DFT results

formula  functional  remark  formation energy per atom (ΔEf) [eV atom⁻¹]
amorphous Al₀.₄₀₅Si₀.₃₄₅Y₀.₁₅Ti₀.₁O₁.₇₂₂  DFT-r2SCAN  a learned potential made the glass  -3.143
amorphous SiAlYOxNy (Si:Al:Y = 55:27:18, O:N = 80:20)  DFT-r2SCAN  a learned potential made the glass  -2.706
amorphous Ga₀.₁₅As₀.₄₅S₀.₄  r²SCAN+D3  a learned potential made the glass  -0.209
amorphous Mg₀.₄₈Al₀.₃₅Ta₀.₁₇O₁.₄₃  DFT-r2SCAN  a learned potential made the glass  -2.975
amorphous Al56Si26Y18 oxide  DFT-r2SCAN  a learned potential made the glass  -3.184
amorphous Ge₀.₄Si₀.₁₅S₀.₄₅  r²SCAN+D3  a learned potential made the glass  -0.241
amorphous Si95Al5 oxide  DFT-r2SCAN  a learned potential made the glass  -2.914
amorphous AlSiTaYOxNy (Al:Si:Ta:Y = 40.5:37.5:12:10, O:N = 80:20)  DFT-r2SCAN  a learned potential made the glass  -2.658